Sr4ScIn5 in #123 by r²SCAN → bulk elastic modulus 36 GPa